DFT results

Q: What does r2SCAN give for Si6C5Ge [Pmm2] (remark: doubtful: the k-mesh, or the interpolation on it, may be too coarse)?
A: The lattice constant a is 3.102 Å.

Task: estimate the PBE result for a neutral In-site vacancy (VIn) (site 1 of 2) in In2CuAgS4 [I-4, No. 82] (32-atom supercell, referenced to the pure elements).
Answer: formation enthalpy 3.22 eV

Task: estimate the PBEsol result for PtRu2 [Immm, No. 71].
Answer: lattice constant a 2.694 Å, unit cell dimension b 3.786 Å and lattice constant c 8.158 Å

Task: estimate the LDA result for a neutral Zn-site vacancy (VZn) (site 2 of 3) in 6H-ZnS (supercell size: 36 atoms, chemical potential limit: S-rich).
Answer: formation enthalpy 2.29 eV

Q: What does WC give for a (0001) slab of AlGaO3 [R-3, No. 148] (d_slab = 17.9 Å)?
A: The VBM depth below vacuum is 6.58 eV.

Q: What does PBEsol give for LiFeF4 [Cmmm] (remark: not the ground state; doubtful)?
A: The hole effective mass (harmonic mean over directions) is 2.505 m_e.

Task: estimate the PET-MAD-S 1.6 (machine-learned potential) result for a (110) slab of cubic CdF2 (d_slab = 9.4 Å).
Answer: surface energy σ 0.73 J/m²

Task: estimate the PBEsol result for a neutral P-site vacancy (VP) (site 1 of 2) in MgSiP2O8 [Amm2, No. 38] (24-atom supercell, referenced to the pure elements) (remark: doubtful).
Answer: formation enthalpy 9.49 eV

As measured, bulk PbTe (rocksalt, Fm-3m) has a smallest direct gap of 0.32 eV (300 K).
Q: What does HSE06@PBE give for a (110) slab of rock-salt PbTe (d_slab = 13.9 Å)?
A: The theoretical smallest valence-to-conduction band gap at the same k-point is 1.330 eV.

Q: What does PBE give for Al2Cu3 [C2/m, No. 12]?
A: The cell volume per atom is 13.1 A^3/atom.

Task: estimate the PBE result for a (110) slab of AlNiAg [I4mm, No. 107] (d_slab = 10.6 Å).
Answer: density of states within about 0.2 eV of the Fermi energy 0.531 states/eV per atom

Q: What does PET-OMat-S (machine-learned potential) give for the neutral H interstitial (H_i) in VMoS2Te2 [P3m1, No. 156] (24-atom supercell, referenced to the pure elements) (remark: doubtful: it includes the strain energy of another functional's geometry)?
A: The formation enthalpy is -0.10 eV.

Task: estimate the PBEsol result for a neutral O interstitial (O_i) in GeSiO4 [P-42_1m, No. 113] (24-atom supercell).
Answer: largest displacement magnitude among host-lattice atoms 0.688 Å

Task: estimate the WC result for a two-dimensional (2D) nanosheet of SnPbBr4 [C2/m, No. 12] (2 monolayers).
Answer: EA 4.33 eV

Task: estimate the optB88-vdW result for Zr2CN [R-3m, No. 166].
Answer: density of states within about 0.4 eV of the Fermi energy 0.252 states/eV per atom

Task: estimate the WC result for a (10-10) slab of lonsdaleite Ge (H-terminated 10.4 Å slab).
Answer: theoretical band gap 0.79 eV

As measured, bulk CdO (Fm-3m) has an optical gap of 2.5 eV (direct).
Task: estimate the PBE result for a (110) slab of B1 CdO (d_slab = 10.1 Å).
Answer: theoretical band gap 0.00 eV

Task: estimate the PBEsol result for a (010) slab of InCd [Cmmm, No. 65] (d_slab = 4.7 Å).
Answer: theoretical band gap 0.00 eV

Task: estimate the PBEsol result for a (100) slab of SnPb2Se3 [Immm, No. 71] (d_slab = 6.4 Å) (remark: doubtful).
Answer: work function 4.36 eV

Task: estimate the rigid-ion Morse (force field) result for the (001) surface of rock-salt ZnO [Fm-3m] (12.8 Å film).
Answer: surface energy σ 1.01 J/m²

Task: estimate the PBE+D2 result for Ga substituting for Sn (GaSn) in SnO [Pmmn, No. 59] (doped with 25% gallium and biaxially strained by -1.6% in the (100) plane).
Answer: density of states within about 0.4 eV of the Fermi energy 0.190 states/eV per atom

Q: What does PBE+D3 give for a (001) slab of strontianite (SrCO3) [Pnma, No. 62] (d_slab = 17.0 Å) (remark: doubtful: it includes the strain energy of another functional's geometry)?
A: The surface energy σ is 0.86 J/m².

Task: estimate the MACE-MPA-0 (machine-learned potential) result for SnSi2S6 [C2, No. 5].
Answer: G_Hill 14.35 GPa, Young's modulus (Voigt–Reuss–Hill average) 36.19 GPa, highest zone-center phonon frequency of the computed cell 451.2 cm^-1, Poisson's ratio (Voigt–Reuss–Hill average) 0.262, longitudinal wave speed c_L in a polycrystal 4.012 km s⁻¹ and polycrystalline transverse sound velocity 2.280 km s⁻¹

Q: What does LDA give for IrSrBaO4 [I4mm, No. 107] (remark: doubtful)?
A: The density of states within about 0.4 eV of the Fermi energy is 0.433 states/eV per atom.